Computed values

crystal, symmetry, system, functional, remark, result
tungsten carbide (WC), P-6m2, "WC-type structure, in shear on (0001) along [1-100], other stresses relaxed", RPBE, -, shear stress (true) at 15.4% applied shear strain 33.0 GPa; shear stress (true) at 17.5% applied shear strain 32.0 GPa; shear stress (true) at 21% applied shear strain 28.5 GPa
silicon (Si), Fd-3m, "ordered alloy formed by replacing 1 out of every 16 Si atoms with In, neutral Si15In cell of symmetry F-43m, in shear on (111) along [11-2], other stresses relaxed", GGA-PBEsol, -, shear stress (true) at 1.4% applied shear strain 0.45 GPa; shear stress (true) at 3.5% applied shear strain 1.12 GPa; shear stress (true) at 7% applied shear strain 2.30 GPa; shear stress (true) at 10.5% applied shear strain 3.32 GPa; shear stress (true) at 14% applied shear strain 4.10 GPa; shear stress (true) at 17.5% applied shear strain 4.60 GPa
gallium nitride (GaN), P6_3mc, "ordered alloy formed by replacing 1 out of every 2 Ga atoms with Sc, wurtzite structure, neutral GaScN2 cell of symmetry P3m1, Sc fills whole (0001) planes, in shear on (10-10) along [-12-10], other stresses relaxed", r²SCAN, -, shear stress (true) at 1.4% applied shear strain 1.02 GPa; shear stress (true) at 3.5% applied shear strain 2.52 GPa; shear stress (true) at 7% applied shear strain 4.78 GPa; shear stress (true) at 10.5% applied shear strain 6.57 GPa; shear stress (true) at 14% applied shear strain 7.79 GPa; shear stress (true) at 17.5% applied shear strain 8.26 GPa
indium phosphide (InP), F-43m, "in shear on (111) along [1-10], other stresses relaxed", GGA-PBEsol, -, shear stress (true) at 21% applied shear strain 4.18 GPa; shear stress (true) at 24.5% applied shear strain 4.51 GPa; shear stress (true) at 28% applied shear strain 4.65 GPa; shear stress (true) at 31.5% applied shear strain 4.58 GPa; shear stress (true) at 35% applied shear strain 4.30 GPa
magnesium oxide (MgO), Fm-3m, "in shear on (110) along [001], other stresses relaxed", GGA-PBEsol, past the first instability in r2SCAN, shear stress (true) at 38.5% applied shear strain 34.7 GPa
palladium (Pd), Fm-3m, "in shear on (111) along [1-10], other stresses relaxed", RPBE, -, shear stress (true) at 1.4% applied shear strain 0.37 GPa; shear stress (true) at 3.5% applied shear strain 0.87 GPa; shear stress (true) at 7% applied shear strain 1.38 GPa; shear stress (true) at 10.5% applied shear strain 1.62 GPa; shear stress (true) at 14% applied shear strain 1.85 GPa; shear stress (true) at 16.8% applied shear strain 1.99 GPa
AlN, P63mc, "wurtzite structure, in shear on (10-10) along [-12-10], other stresses relaxed", RPBE, -, shear stress (true) at 21% applied shear strain 17.8 GPa; shear stress (true) at 23.1% applied shear strain 18.0 GPa; shear stress (true) at 24.5% applied shear strain 17.9 GPa; shear stress (true) at 26.2% applied shear strain 17.5 GPa; shear stress (true) at 28% applied shear strain 16.7 GPa
gallium arsenide (GaAs), F-43m, "in shear on (110) along [1-10], other stresses relaxed", r²SCAN, -, shear stress (true) at 42% applied shear strain 7.45 GPa; shear stress (true) at 45.5% applied shear strain 7.37 GPa; shear stress (true) at 49% applied shear strain 7.31 GPa; shear stress (true) at 52.5% applied shear strain 6.66 GPa